First-principles data

With rev-vdW-DF2, we obtain for the reaction Mo(N(CH3)2)3(NH)* + H* → Mo(N(CH3)2)2(NH)* + HN(CH3)2* on Mo/N-terminated β-Mo2N(001) (remark: the saddle is only one stage's, and another may be higher; DFT didn't follow the whole path) a Mo-N bond length in the transition state (breaking bond) of 2.16 Å, a nitrogen-hydrogen distance in the activated complex (bond being formed) of 1.30 Å, a magnitude of the imaginary vibrational wavenumber at the saddle point, slab kept rigid of 1245 cm-1, a net adsorbate charge at the transition state from Bader analysis of -0.83 e and a ZPE correction to Ea,fwd of 0.07 eV.
Calculations on the elementary step *MoO((CH3)3CN) → *MoO + *(CH3)3CN on the (321) surface of molybdenum with rev-vdW-DF2 yield a Mo-N bond length in the transition state (breaking bond) of 2.66 Å, a magnitude of the imaginary vibrational wavenumber at the saddle point, slab kept rigid of 152 cm-1, a net adsorbate charge at the transition state from Bader analysis of -1.56 e and a ZPE correction to Ea,fwd of -0.02 eV.